Computed values

With MACE-MPA-0 (machine-learned potential), we obtain for NiAu₆V (P4/mmm, No. 123) a θ_D^el of 183.8 K.
With DFT (r2SCAN), we obtain for MgZr3O (Cmcm) a θ_D^el of 434.7 K.
Calculations on AlNi₂Cd (P4/mmm, No. 123) with DFT (PBEsol) yield a θ_D^el of 376.3 K.
Calculations on PtCo₅TaTi (Pmm2, No. 25) with DFT (PBEsol) yield a θ_D^el of 498.1 K.
Calculations on W₂Nb₃ (C2/m, No. 12) (using the V₃W₂ cell parameters) with DFT (PBEsol) yield a θ_D^el of 434.7 K.
Calculations on In₃Ti₅ (Cmmm, No. 65) (using the Ti₅Mg₃ cell parameters) with DFT (PBEsol) yield a θ_D^el of 357.5 K.
With hybrid DFT (HSE06), we obtain for GaCoMoC (P6̄m2, No. 187) a θ_D^el of 518.2 K.
Calculations on Sc₂ZnGeN₄ (I4̄2m, No. 121) with N12 yield a θ_D^el of 489.8 K.